Computed values

phosphorus-doped SiGe (F-43m) with a dopant concentration of 3.7×10²⁰ atoms/cm³ (1.56% of the silicon replaced), chemically ordered alloy, periodic neutral impurities, r2SCAN lattice of the undoped host, spin-orbit coupling neglected; TASK on r2SCAN geometries (remark: not checked against measurements); conduction band energy at the L point with respect to the CBM in the pristine host: 0.541 eV; Δ(EL − Ec) of the L conduction valley on doping: -0.021 eV
boron-doped SiGe (F-43m) with a dopant concentration of 8.7×10²⁰ atoms/cm³ (3.7% of the silicon replaced), chemically ordered alloy, periodic neutral impurities, r2SCAN lattice of the undoped host, spin-orbit coupling neglected; LAK on r2SCAN geometries (remark: not checked against measurements); conduction band energy at the L point with respect to the CBM in the pristine host: 0.451 eV; Δ(EL − Ec) of the L conduction valley on doping: -0.035 eV
GaAs (space group F-43m) doped with Ge to 1.4×10²¹ cm⁻³ (6.25% substitution of As), periodically repeated neutral dopants, lattice constants fixed at the undoped r2SCAN values, no SOC; HSE06 on r2SCAN geometries (remark: not checked against measurements); conduction band energy at the L point with respect to the CBM in the pristine host: 0.414 eV; Δ(EL − Ec) of the L conduction valley on doping: -0.046 eV
GaAs (space group F-43m) doped with Mg to 1.4×10²¹ cm⁻³ (6.25% substitution of Ga), periodically repeated neutral dopants, lattice constants fixed at the undoped r2SCAN values, no SOC; HSE06 on r2SCAN geometries (remark: not checked against measurements); conduction band energy at the L point with respect to the CBM in the pristine host: 0.414 eV; Δ(EL − Ec) of the L conduction valley on doping: -0.035 eV
SiGe (space group F-43m) doped with Tl to 1.5×10²¹ cm⁻³ (6.25% substitution of Ge), chemically ordered alloy, periodic neutral impurities, r2SCAN lattice of the undoped host, spin-orbit coupling neglected; r²SCAN (remark: not checked against measurements); conduction band energy at the L point with respect to the CBM in the pristine host: 0.421 eV; Δ(EL − Ec) of the L conduction valley on doping: 0.038 eV
indium-doped SiGe (F-43m) with a dopant concentration of 3.7×10²⁰ atoms/cm³ (1.56% of the silicon replaced), chemically ordered alloy, periodic neutral impurities, r2SCAN lattice of the undoped host, spin-orbit coupling neglected; LAK on r2SCAN geometries (remark: not checked against measurements); conduction band energy at the L point with respect to the CBM in the pristine host: 0.451 eV; Δ(EL − Ec) of the L conduction valley on doping: -0.004 eV
boron-doped SiGe (F-43m) with a dopant concentration of 8.7×10²⁰ atoms/cm³ (3.7% of the germanium replaced), chemically ordered alloy, periodic neutral impurities, r2SCAN lattice of the undoped host, spin-orbit coupling neglected; HSE06 on r2SCAN geometries (remark: not checked against measurements); conduction band energy at the L point with respect to the CBM in the pristine host: 0.430 eV; Δ(EL − Ec) of the L conduction valley on doping: -0.018 eV
GaAs (F-43m) with O on 3.12% of the As sites (6.9×10²⁰ cm⁻³), periodic array of neutral dopants, at the undoped r2SCAN lattice, no spin-orbit coupling; r²SCAN (remark: not checked against measurements; its carriers are neither clearly free nor bound); conduction band energy at the L point with respect to the CBM in the pristine host: 0.409 eV
SiGe (space group F-43m) doped with Pb to 1.5×10²¹ cm⁻³ (6.25% substitution of Si), chemically ordered alloy, periodic neutral impurities, r2SCAN lattice of the undoped host, spin-orbit coupling neglected; HSE06 on r2SCAN geometries (remark: not checked against measurements); conduction band energy at the L point with respect to the CBM in the pristine host: 0.426 eV; Δ(EL − Ec) of the L conduction valley on doping: 0.006 eV
antimony-doped SiGe (F-43m) with a dopant concentration of 7.3×10²⁰ atoms/cm³ (3.12% of the germanium replaced), chemically ordered alloy, periodic neutral impurities, r2SCAN lattice of the undoped host, spin-orbit coupling neglected; r²SCAN (remark: not checked against measurements); conduction band energy at the L point with respect to the CBM in the pristine host: 0.421 eV; Δ(EL − Ec) of the L conduction valley on doping: 0.013 eV
SiGe (F-43m) with C on 6.25% of the Si sites (1.5×10²¹ cm⁻³), ordered alloy, periodic array of neutral dopants, at the undoped r2SCAN lattice, no spin-orbit coupling; HSE06 on r2SCAN geometries (remark: not checked against measurements); conduction band energy at the L point with respect to the CBM in the pristine host: 0.426 eV
SiGe (F-43m) with N on 3.12% of the Ge sites (7.3×10²⁰ cm⁻³), ordered alloy, periodic array of neutral dopants, at the undoped r2SCAN lattice, site symmetry 3m, no spin-orbit coupling; HSE06 on r2SCAN geometries (remark: not checked against measurements); conduction band energy at the L point with respect to the CBM in the pristine host: 0.427 eV
SiGe (F-43m) with C on 6.25% of the Ge sites (1.5×10²¹ cm⁻³), ordered alloy, periodic array of neutral dopants, at the undoped r2SCAN lattice, no spin-orbit coupling; r²SCAN (remark: not checked against measurements); conduction band energy at the L point with respect to the CBM in the pristine host: 0.421 eV
SiGe (space group F-43m) doped with Al to 1.5×10²¹ cm⁻³ (6.25% substitution of Ge), chemically ordered alloy, periodic neutral impurities, r2SCAN lattice of the undoped host, spin-orbit coupling neglected; TASK on r2SCAN geometries (remark: not checked against measurements); conduction band energy at the L point with respect to the CBM in the pristine host: 0.541 eV
tin-doped SiGe (F-43m) with a dopant concentration of 7.3×10²⁰ atoms/cm³ (3.12% of the germanium replaced), chemically ordered alloy, periodic neutral impurities, r2SCAN lattice of the undoped host, spin-orbit coupling neglected; r²SCAN (remark: not checked against measurements); conduction band energy at the L point with respect to the CBM in the pristine host: 0.421 eV; Δ(EL − Ec) of the L conduction valley on doping: 0.019 eV
carbon-doped GaAs (F-43m) with a dopant concentration of 8.1×10²⁰ atoms/cm³ (3.7% of the gallium replaced), periodically repeated neutral dopants, lattice constants fixed at the undoped r2SCAN values, no SOC; r²SCAN (remark: not checked against measurements); conduction band energy at the L point with respect to the CBM in the pristine host: 0.410 eV
GaAs (space group F-43m) doped with Al to 1.4×10²¹ cm⁻³ (6.25% substitution of Ga), periodically repeated neutral dopants, lattice constants fixed at the undoped r2SCAN values, no SOC; TASK on r2SCAN geometries (remark: not checked against measurements); conduction band energy at the L point with respect to the CBM in the pristine host: 0.340 eV; Δ(EL − Ec) of the L conduction valley on doping: -0.042 eV
nitrogen-doped GaAs (F-43m) with a dopant concentration of 3.4×10²⁰ atoms/cm³ (1.56% of the arsenic replaced), periodically repeated neutral dopants, lattice constants fixed at the undoped r2SCAN values, no SOC; r²SCAN (remark: not checked against measurements); conduction band energy at the L point with respect to the CBM in the pristine host: 0.410 eV; Δ(EL − Ec) of the L conduction valley on doping: 0.397 eV
SiGe (F-43m) with Sb on 3.7% of the Ge sites (8.7×10²⁰ cm⁻³), ordered alloy, periodic array of neutral dopants, at the undoped r2SCAN lattice, no spin-orbit coupling; TASK on r2SCAN geometries (remark: not checked against measurements); conduction band energy at the L point with respect to the CBM in the pristine host: 0.541 eV; Δ(EL − Ec) of the L conduction valley on doping: 0.026 eV
germanium-doped GaAs (F-43m) with a dopant concentration of 8.1×10²⁰ atoms/cm³ (3.7% of the arsenic replaced), periodically repeated neutral dopants, lattice constants fixed at the undoped r2SCAN values, no SOC; TASK on r2SCAN geometries (remark: not checked against measurements); conduction band energy at the L point with respect to the CBM in the pristine host: 0.337 eV; Δ(EL − Ec) of the L conduction valley on doping: -0.011 eV
bismuth-doped SiGe (F-43m) with a dopant concentration of 2.2×10²⁰ atoms/cm³ (0.926% of the germanium replaced), chemically ordered alloy, periodic neutral impurities, r2SCAN lattice of the undoped host, spin-orbit coupling neglected; r²SCAN (remark: not checked against measurements); conduction band energy at the L point with respect to the CBM in the pristine host: 0.421 eV; Δ(EL − Ec) of the L conduction valley on doping: 0.019 eV
aluminum-doped SiGe (F-43m) with a dopant concentration of 8.7×10²⁰ atoms/cm³ (3.7% of the germanium replaced), chemically ordered alloy, periodic neutral impurities, r2SCAN lattice of the undoped host, spin-orbit coupling neglected; TASK on r2SCAN geometries (remark: not checked against measurements); conduction band energy at the L point with respect to the CBM in the pristine host: 0.541 eV; Δ(EL − Ec) of the L conduction valley on doping: 0.015 eV
carbon-doped SiGe (F-43m) with a dopant concentration of 2.2×10²⁰ atoms/cm³ (0.926% of the germanium replaced), chemically ordered alloy, periodic neutral impurities, r2SCAN lattice of the undoped host, spin-orbit coupling neglected; r²SCAN (remark: not checked against measurements); conduction band energy at the L point with respect to the CBM in the pristine host: 0.421 eV; Δ(EL − Ec) of the L conduction valley on doping: -0.065 eV
bismuth-doped GaAs (F-43m) with a dopant concentration of 6.9×10²⁰ atoms/cm³ (3.12% of the arsenic replaced), periodically repeated neutral dopants, lattice constants fixed at the undoped r2SCAN values, no SOC; LAK on r2SCAN geometries (remark: not checked against measurements); conduction band energy at the L point with respect to the CBM in the pristine host: 0.269 eV; Δ(EL − Ec) of the L conduction valley on doping: 0.007 eV